Calculations on CaAg2SiS4 in I222 with DFT (r2SCAN) yield a density of states effective mass for electrons of 0.32 mₑ, a 300 K effective density of conduction-band states N_C of 4.5e+18 per cm³, an energy separation between the two lowest conduction bands of 0.85 eV, a valence-band hole effective mass of 0.42 mₑ, a m*_DOS,h of 0.47 mₑ and a N_v at 300 K of 8e+18 per cm³.
Calculations on CsRb3K4Br8 in R-3m, rhombohedral with r2SCAN+rVV10 yield a density of states effective mass for electrons of 0.38 mₑ, a 300 K effective density of conduction-band states N_C of 5.9e+18 per cm³, an energy separation between the two lowest conduction bands of 0.92 eV, a valence-band hole effective mass of 3.6 mₑ, a m*_DOS,h of 5.6 mₑ and a N_v at 300 K of 3.4e+20 per cm³.
With r2SCAN+rVV10, we obtain for SrCa2Te3 in P-3m1, trigonal a density of states effective mass for electrons of 0.94 mₑ, a 300 K effective density of conduction-band states N_C of 2.3e+19 per cm³, an energy separation between the two lowest conduction bands of 1.37 eV, a valence-band hole effective mass of 0.61 mₑ, a m*_DOS,h of 0.84 mₑ and a N_v at 300 K of 1.9e+19 per cm³.
Calculations on K6AgBr5 in C2/m, monoclinic with r2SCAN+rVV10 yield a density of states effective mass for electrons of 2.4 mₑ, a 300 K effective density of conduction-band states N_C of 9.4e+19 per cm³, an energy separation between the two lowest conduction bands of 0.24 eV, a valence-band hole effective mass of 8.9 mₑ, a m*_DOS,h of 11 mₑ and a N_v at 300 K of 9.4e+20 per cm³.
With DFT (r2SCAN), we obtain for Na2Zn3SnP4 in Cm, monoclinic a density of states effective mass for electrons of 0.25 mₑ, a 300 K effective density of conduction-band states N_C of 3.1e+18 per cm³, an energy separation between the two lowest conduction bands of 1.08 eV, a valence-band hole effective mass of 0.44 mₑ, a m*_DOS,h of 0.84 mₑ and a N_v at 300 K of 1.9e+19 per cm³.
Calculations on UO2 in Fm-3m with r2SCAN+U yield a density of states effective mass for electrons of 18 mₑ, a 300 K effective density of conduction-band states N_C of 2e+21 per cm³, an energy offset of the next same-spin conduction band of 0.38 eV, a valence-band hole effective mass of 6.0 mₑ, a m*_DOS,h of 15 mₑ and a N_v at 300 K of 1.5e+21 per cm³.
Calculations on CH7N7O4 in Pc, monoclinic with r2SCAN+rVV10 yield a density of states effective mass for electrons of 11 mₑ, a 300 K effective density of conduction-band states N_C of 8.6e+20 per cm³, an energy separation between the two lowest conduction bands of 0.00 eV, a valence-band hole effective mass of 4.5 mₑ, a m*_DOS,h of 11 mₑ and a N_v at 300 K of 8.8e+20 per cm³.
Calculations on Sr2BiGaO6 in P21/c, monoclinic with DFT (r2SCAN) yield a density of states effective mass for electrons of 0.59 mₑ, a 300 K effective density of conduction-band states N_C of 1.1e+19 per cm³, an energy separation between the two lowest conduction bands of 1.96 eV, a valence-band hole effective mass of 2.1 mₑ, a m*_DOS,h of 3.8 mₑ and a N_v at 300 K of 1.8e+20 per cm³.
With r2SCAN+rVV10, we obtain for TlErIn2Br6 in R3 a density of states effective mass for electrons of 4.0 mₑ, a 300 K effective density of conduction-band states N_C of 2e+20 per cm³, an energy separation between the two lowest conduction bands of 0.43 eV, a valence-band hole effective mass of 3.1 mₑ, a m*_DOS,h of 3.3 mₑ and a N_v at 300 K of 1.5e+20 per cm³.
Calculations on Na2SbO(OH)5 in P-1, triclinic with DFT (r2SCAN) yield a density of states effective mass for electrons of 0.47 mₑ, a 300 K effective density of conduction-band states N_C of 8e+18 per cm³, an energy separation between the two lowest conduction bands of 1.80 eV, a valence-band hole effective mass of 16 mₑ, a m*_DOS,h of 17 mₑ and a N_v at 300 K of 1.8e+21 per cm³.
With r2SCAN+rVV10, we obtain for Ba6BiSb2As in P21/c, monoclinic a density of states effective mass for electrons of 0.25 mₑ, a 300 K effective density of conduction-band states N_C of 3.2e+18 per cm³, an energy separation between the two lowest conduction bands of 0.49 eV, a valence-band hole effective mass of 3.4 mₑ, a m*_DOS,h of 5.7 mₑ and a N_v at 300 K of 3.4e+20 per cm³.
With DFT (r2SCAN), we obtain for NaAgBe2Cl6 in C2/c, monoclinic a density of states effective mass for electrons of 0.56 mₑ, a 300 K effective density of conduction-band states N_C of 1e+19 per cm³, an energy separation between the two lowest conduction bands of 1.03 eV, a valence-band hole effective mass of 12 mₑ, a m*_DOS,h of 17 mₑ and a N_v at 300 K of 1.8e+21 per cm³.
With DFT (r2SCAN), we obtain for Mg2GaVO6 in R3, rhombohedral a density of states effective mass for electrons of 2.7 mₑ, a 300 K effective density of conduction-band states N_C of 1.1e+20 per cm³, an energy separation between the two lowest conduction bands of 0.27 eV, a valence-band hole effective mass of 2.6 mₑ, a m*_DOS,h of 5.9 mₑ and a N_v at 300 K of 3.6e+20 per cm³.
With r2SCAN+rVV10, we obtain for ScInSnF6 in P3m1 a density of states effective mass for electrons of 1.7 mₑ, a 300 K effective density of conduction-band states N_C of 5.6e+19 per cm³, an energy separation between the two lowest conduction bands of 0.46 eV, a valence-band hole effective mass of 6.2 mₑ, a m*_DOS,h of 7.9 mₑ and a N_v at 300 K of 5.6e+20 per cm³.
Calculations on cubic perovskite lead titanate with DFT (r2SCAN) yield a density of states effective mass for electrons of 5.9 mₑ, a 300 K effective density of conduction-band states N_C of 3.6e+20 per cm³, an energy separation between the two lowest conduction bands of 0.00 eV, a valence-band hole effective mass of 0.49 mₑ, a m*_DOS,h of 1.1 mₑ and a N_v at 300 K of 3e+19 per cm³.
Calculations on Bi(TeO3)F in P21/m, monoclinic with DFT (r2SCAN) yield a density of states effective mass for electrons of 1.3 mₑ, a 300 K effective density of conduction-band states N_C of 3.8e+19 per cm³, an energy separation between the two lowest conduction bands of 0.30 eV, a valence-band hole effective mass of 1.6 mₑ, a m*_DOS,h of 4.7 mₑ and a N_v at 300 K of 2.6e+20 per cm³.